First-principles data

Within transition-state theory with Eckart tunneling on CCSD(T)//ωB97X-D3(BJ), the gas-phase ligand exchange TiCl4 + SiH2I2 → TiCl3I + SiH2ClI (remark: not checked against measurements; its basis overbinds saddles with such heavy atoms, so the barrier is probably too low) is found to have a log10(k∞/cm³ molecule⁻¹ s⁻¹) at 100 °C of -29.1, a log10(k∞/cm³ molecule⁻¹ s⁻¹) at 200 °C of -26.1, a log10(k∞/cm³ molecule⁻¹ s⁻¹) at 300 °C of -24.1 and a log10(k∞/cm³ molecule⁻¹ s⁻¹) at 400 °C of -22.7. Within transition-state theory with Eckart tunneling on ωB97M-V//ωB97X-D3(BJ), the homogeneous gas-phase protolytic reaction between MoO2Br2 and HCOOH producing MoO2(HCOO)Br and HBr (remark: this method missed its lab check on rates) is found to have a log10(k∞/cm³ molecule⁻¹ s⁻¹) at 100 °C of -20.2, a log10(k∞/cm³ molecule⁻¹ s⁻¹) at 200 °C of -19.0, a log10(k∞/cm³ molecule⁻¹ s⁻¹) at 300 °C of -18.2 and a log10(k∞/cm³ molecule⁻¹ s⁻¹) at 400 °C of -17.6. Within transition-state theory with Eckart tunneling on r²SCAN-D4//ωB97X-D3(BJ), the gas-phase ligand exchange Cu(P(CH3)3)(acac) + AlH3 → CuH(P(CH3)3) + AlH2(acac) (acac: acetylacetonate) (remark: not checked against measurements; in ωB97M-V at 300 °C it's limited by collisions, so only an upper bound; overstated, as the saddle lies below the reactants) is found to have a log10(k∞/cm³ molecule⁻¹ s⁻¹) at 100 °C of -9.4, a log10(k∞/cm³ molecule⁻¹ s⁻¹) at 200 °C of -9.3, a log10(k∞/cm³ molecule⁻¹ s⁻¹) at 300 °C of -9.3 and a log10(k∞/cm³ molecule⁻¹ s⁻¹) at 400 °C of -9.2. the vapor-phase ligand metathesis of In(CH3)3 with SiH2I2 giving In(CH3)2I and SiH2ICH3 was studied in transition-state theory with Eckart tunneling on ωB97M-V//ωB97X-D3(BJ) (remark: not checked against measurements), where its log10(k∞/cm³ molecule⁻¹ s⁻¹) at 100 °C equals -25.6, its log10(k∞/cm³ molecule⁻¹ s⁻¹) at 200 °C equals -23.5, its log10(k∞/cm³ molecule⁻¹ s⁻¹) at 300 °C equals -22.2 and its log10(k∞/cm³ molecule⁻¹ s⁻¹) at 400 °C equals -21.2. the vapor-phase ligand metathesis of RhCl(PF3)2 with Zn(C2H5)2 giving Rh(C2H5)(PF3)2 and Zn(C2H5)Cl was studied in transition-state theory with Eckart tunneling on PW6B95-D3(BJ)//ωB97X-D3(BJ) (remark: not checked against measurements; overstated, as the saddle lies below the reactants), where its log10(k∞/cm³ molecule⁻¹ s⁻¹) at 100 °C equals -9.6, its log10(k∞/cm³ molecule⁻¹ s⁻¹) at 200 °C equals -9.9, its log10(k∞/cm³ molecule⁻¹ s⁻¹) at 300 °C equals -10.9 and its log10(k∞/cm³ molecule⁻¹ s⁻¹) at 400 °C equals -11.8. Within transition-state theory with Eckart tunneling on PW6B95-D3(BJ)//ωB97X-D3(BJ), the gas-phase silylation HfI4 + SiH4 → Hf(SiH3)I3 + HI (remark: not checked against measurements) is found to have a log10(k∞/cm³ molecule⁻¹ s⁻¹) at 100 °C of -38.8, a log10(k∞/cm³ molecule⁻¹ s⁻¹) at 200 °C of -33.1, a log10(k∞/cm³ molecule⁻¹ s⁻¹) at 300 °C of -29.3 and a log10(k∞/cm³ molecule⁻¹ s⁻¹) at 400 °C of -26.7. Within transition-state theory with Eckart tunneling on CCSD(T)//ωB97X-D3(BJ), the gas-phase protolysis SiCl(CH3)3 + HCl → SiCl2(CH3)2 + CH4 (remark: the same calculation in ωB97M-V missed its lab check on rates) is found to have a log10(k∞/cm³ molecule⁻¹ s⁻¹) at 100 °C of -36.7, a log10(k∞/cm³ molecule⁻¹ s⁻¹) at 200 °C of -31.8, a log10(k∞/cm³ molecule⁻¹ s⁻¹) at 300 °C of -28.6 and a log10(k∞/cm³ molecule⁻¹ s⁻¹) at 400 °C of -26.3. the gas-phase reaction Zr(N(CH3)2)4 + cyclo[NHSiH2NHSiH2] → Zr(cyclo[NSiH2NHSiH2])(N(CH3)2)3 + HN(CH3)2 (second reactant: a molecular model of a silazane ring of two Si; surface modeled: silicon nitride) was studied in transition-state theory with Eckart tunneling on PW6B95-D3(BJ)//ωB97X-D3(BJ) (remark: not checked against measurements; a structure keeps a stray imaginary mode; overstated, as the saddle lies below the reactants), where its log10(k∞/cm³ molecule⁻¹ s⁻¹) at 100 °C equals -15.7, its log10(k∞/cm³ molecule⁻¹ s⁻¹) at 200 °C equals -15.7, its log10(k∞/cm³ molecule⁻¹ s⁻¹) at 300 °C equals -15.6 and its log10(k∞/cm³ molecule⁻¹ s⁻¹) at 400 °C equals -15.6. Within transition-state theory with Eckart tunneling on r²SCAN-D4//ωB97X-D3(BJ), the gas-phase abstraction reaction of WOCl4 with CH3 to give WOCl3 and CH3Cl (remark: not checked against measurements; strong spin-orbit coupling is left out) is found to have a log10(k∞/cm³ molecule⁻¹ s⁻¹) at 100 °C of -11.9, a log10(k∞/cm³ molecule⁻¹ s⁻¹) at 200 °C of -11.9, a log10(k∞/cm³ molecule⁻¹ s⁻¹) at 300 °C of -11.9 and a log10(k∞/cm³ molecule⁻¹ s⁻¹) at 400 °C of -11.9. Within transition-state theory with Eckart tunneling on PW6B95-D3(BJ)//ωB97X-D3(BJ), the gas-phase insertion pathway from GeH4 + SiCl2 to GeH3SiHCl2 (remark: the same calculation in ωB97M-V missed its lab check on rates; may be far slower at low pressure) is found to have a log10(k∞/cm³ molecule⁻¹ s⁻¹) at 100 °C of -23.9, a log10(k∞/cm³ molecule⁻¹ s⁻¹) at 200 °C of -21.6, a log10(k∞/cm³ molecule⁻¹ s⁻¹) at 300 °C of -20.0 and a log10(k∞/cm³ molecule⁻¹ s⁻¹) at 400 °C of -18.9. the gas-phase silylation CoCp2 + SiH4 → Co(SiH3)Cp + CpH was studied in transition-state theory with Eckart tunneling on r²SCAN-D4//ωB97X-D3(BJ) (remark: not checked against measurements; part of the path wasn't followed, so the barrier may be higher; needs a change of spin, so may be far slower), where its log_10(k∞/cm³ molecule⁻¹ s⁻¹) at 100 °C on the doublet surface equals -31.3, its log_10(k∞/cm³ molecule⁻¹ s⁻¹) at 200 °C on the doublet surface equals -25.9, its log_10(k∞/cm³ molecule⁻¹ s⁻¹) at 300 °C on the doublet surface equals -22.5 and its log_10(k∞/cm³ molecule⁻¹ s⁻¹) at 400 °C on the doublet surface equals -20.5. Within transition-state theory with Eckart tunneling on ωB97M-V//ωB97X-D3(BJ), the gas-phase protolysis MoOF4 + HCl → MoOClF3 + HF (remark: this method missed its lab check on rates; part of the path wasn't followed, so the barrier may be higher) is found to have a log10(k∞/cm³ molecule⁻¹ s⁻¹) at 100 °C of -20.2, a log10(k∞/cm³ molecule⁻¹ s⁻¹) at 200 °C of -18.7, a log10(k∞/cm³ molecule⁻¹ s⁻¹) at 300 °C of -17.7 and a log10(k∞/cm³ molecule⁻¹ s⁻¹) at 400 °C of -16.9. Within transition-state theory with Eckart tunneling on PBE0-D3(BJ)//ωB97X-D3(BJ), the gas-phase protolysis MoO2Br2 + (CH3)3CNH2 → MoO2((CH3)3CNH)Br + HBr (remark: the same calculation in ωB97M-V missed its lab check on rates) is found to have a log10(k∞/cm³ molecule⁻¹ s⁻¹) at 100 °C of -19.2, a log10(k∞/cm³ molecule⁻¹ s⁻¹) at 200 °C of -18.4, a log10(k∞/cm³ molecule⁻¹ s⁻¹) at 300 °C of -17.9 and a log10(k∞/cm³ molecule⁻¹ s⁻¹) at 400 °C of -17.5. the gas-phase oxidative addition Ru(cymene) + NH3 → RuH(cymene)(NH2) (cymene: p-cymene) was studied in transition-state theory with Eckart tunneling on PBE0-D3(BJ)//ωB97X-D3(BJ) (ωB97X-V for some structures) (remark: the same calculation in ωB97M-V missed its lab check on rates; needs a change of spin, so may be far slower; may be far slower at low pressure), where its log10(k∞/cm³ molecule⁻¹ s⁻¹) at 100 °C on the triplet surface equals -13.9, its log10(k∞/cm³ molecule⁻¹ s⁻¹) at 200 °C on the triplet surface equals -13.8, its log10(k∞/cm³ molecule⁻¹ s⁻¹) at 300 °C on the triplet surface equals -13.7 and its log10(k∞/cm³ molecule⁻¹ s⁻¹) at 400 °C on the triplet surface equals -13.6. Within transition-state theory with Eckart tunneling on r²SCAN-D4//ωB97X-D3(BJ), the gas-phase reaction MoO2Br2 + B(OH)(OSiH3)2 → MoO2(OB(OSiH3)2)Br + HBr (second reactant: a molecular model of boron's hydroxyl; surface modeled: silica) (remark: not checked against measurements; another of the model's groups binds in the highest saddle, which may lie too low) is found to have a log10(k∞/cm³ molecule⁻¹ s⁻¹) at 100 °C of -22.4, a log10(k∞/cm³ molecule⁻¹ s⁻¹) at 200 °C of -21.1, a log10(k∞/cm³ molecule⁻¹ s⁻¹) at 300 °C of -20.2 and a log10(k∞/cm³ molecule⁻¹ s⁻¹) at 400 °C of -19.5. the gas-phase oxidative addition CuI + SiH2Cl2 → Cu(SiH2Cl)ClI was studied in transition-state theory with Eckart tunneling on ωB97M-V//ωB97X-D3(BJ) (remark: this method missed its lab check on rates; needs a change of spin, so may be far slower; may be far slower at low pressure; a path in another spin may be far faster), where its log10(k∞/cm³ molecule⁻¹ s⁻¹) at 100 °C on the triplet surface equals -43.9, its log10(k∞/cm³ molecule⁻¹ s⁻¹) at 200 °C on the triplet surface equals -37.3, its log10(k∞/cm³ molecule⁻¹ s⁻¹) at 300 °C on the triplet surface equals -33.0 and its log10(k∞/cm³ molecule⁻¹ s⁻¹) at 400 °C on the triplet surface equals -29.9. the gas-phase insertion MoH2Cp2 + SiF2 → MoH(SiHF2)Cp2 was studied in transition-state theory with Eckart tunneling on PW6B95-D3(BJ)//ωB97X-D3(BJ) (remark: the same calculation in ωB97M-V missed its lab check on rates; part of the path wasn't followed, so the barrier may be higher; may be far slower at low pressure), where its log10(k∞/cm³ molecule⁻¹ s⁻¹) at 100 °C equals -16.9, its log10(k∞/cm³ molecule⁻¹ s⁻¹) at 200 °C equals -16.4, its log10(k∞/cm³ molecule⁻¹ s⁻¹) at 300 °C equals -16.0 and its log10(k∞/cm³ molecule⁻¹ s⁻¹) at 400 °C equals -15.7. Within transition-state theory with Eckart tunneling on ωB97M-V//ωB97X-D3(BJ), the gas-phase ligand exchange AlH(CH3)2 + BCl3 → AlH(CH3)Cl + BCl2CH3 (remark: not checked against measurements; overstated, as the saddle lies below the reactants) is found to have a log10(k∞/cm³ molecule⁻¹ s⁻¹) at 100 °C of -15.9, a log10(k∞/cm³ molecule⁻¹ s⁻¹) at 200 °C of -15.6, a log10(k∞/cm³ molecule⁻¹ s⁻¹) at 300 °C of -15.4 and a log10(k∞/cm³ molecule⁻¹ s⁻¹) at 400 °C of -15.2. Within transition-state theory with Eckart tunneling on ωB97M-V//ωB97X-D3(BJ), the homogeneous gas-phase protolytic reaction between SiH(CH3)3 and HCOOH producing SiH(CH3)2(OCHO) and CH4 (remark: this method missed its lab check on rates) is found to have a log10(k∞/cm³ molecule⁻¹ s⁻¹) at 100 °C of -36.7, a log10(k∞/cm³ molecule⁻¹ s⁻¹) at 200 °C of -32.1, a log10(k∞/cm³ molecule⁻¹ s⁻¹) at 300 °C of -29.1 and a log10(k∞/cm³ molecule⁻¹ s⁻¹) at 400 °C of -26.9. Within transition-state theory with Eckart tunneling on ωB97M-V//ωB97X-D3(BJ), the gas-phase ligand-exchange reaction TiBr4 + SiH3N(CH3)2 → Ti(N(CH3)2)Br3 + SiH3Br (remark: not checked against measurements) is found to have a log10(k∞/cm³ molecule⁻¹ s⁻¹) at 100 °C of -22.0, a log10(k∞/cm³ molecule⁻¹ s⁻¹) at 200 °C of -20.6, a log10(k∞/cm³ molecule⁻¹ s⁻¹) at 300 °C of -19.7 and a log10(k∞/cm³ molecule⁻¹ s⁻¹) at 400 °C of -19.0. the gas-phase reaction HfI4 + Si(NH2)4 → Hf(NHSi(NH2)3)I3 + HI (second reactant: a molecular model of an amino group; surface modeled: silicon nitride) was studied in transition-state theory with Eckart tunneling on PW6B95-D3(BJ)//ωB97X-D3(BJ) (remark: not checked against measurements; the pair has a much lower bound form, so the molecule may stay on the site instead; another of the model's groups binds in the highest saddle, which may lie too low; overstated, as the saddle lies below the reactants; the pair may be trapped as a complex), where its log10(k∞/cm³ molecule⁻¹ s⁻¹) at 100 °C equals -12.4, its log10(k∞/cm³ molecule⁻¹ s⁻¹) at 200 °C equals -13.0, its log10(k∞/cm³ molecule⁻¹ s⁻¹) at 300 °C equals -13.3 and its log10(k∞/cm³ molecule⁻¹ s⁻¹) at 400 °C equals -13.5. Within transition-state theory with Eckart tunneling on PBE0-D3(BJ)//ωB97X-D3(BJ), the gas-phase reaction CH3CH2SH + Si(NH2)(OSiH3)3 → NH3 + Si(OSiH3)3(SCH2CH3) (second reactant: a molecular model of an amino group on oxide; surface modeled: silicon oxynitride) (remark: not checked against measurements) is found to have a log10(k∞/cm³ molecule⁻¹ s⁻¹) at 100 °C of -30.2, a log10(k∞/cm³ molecule⁻¹ s⁻¹) at 200 °C of -27.5, a log10(k∞/cm³ molecule⁻¹ s⁻¹) at 300 °C of -25.7 and a log10(k∞/cm³ molecule⁻¹ s⁻¹) at 400 °C of -24.4. Within transition-state theory with Eckart tunneling on CCSD(T)//ωB97X-D3(BJ), the gas-phase reaction NH3 + SiH(OSiH3)3 → H2 + Si(NH2)(OSiH3)3 (second reactant: a molecular model of a hydride; surface modeled: silica) (remark: not checked against measurements) is found to have a log10(k∞/cm³ molecule⁻¹ s⁻¹) at 100 °C of -35.7, a log10(k∞/cm³ molecule⁻¹ s⁻¹) at 200 °C of -31.1, a log10(k∞/cm³ molecule⁻¹ s⁻¹) at 300 °C of -28.0 and a log10(k∞/cm³ molecule⁻¹ s⁻¹) at 400 °C of -25.8. the gas-phase silylation TiBr4 + SiH4 → Ti(SiH3)Br3 + HBr was studied in transition-state theory with Eckart tunneling on CCSD(T)//ωB97X-D3(BJ) (remark: not checked against measurements; its basis overbinds saddles with such heavy atoms, so the barrier is probably too low), where its log10(k∞/cm³ molecule⁻¹ s⁻¹) at 100 °C equals -40.2, its log10(k∞/cm³ molecule⁻¹ s⁻¹) at 200 °C equals -34.2, its log10(k∞/cm³ molecule⁻¹ s⁻¹) at 300 °C equals -30.2 and its log10(k∞/cm³ molecule⁻¹ s⁻¹) at 400 °C equals -27.4.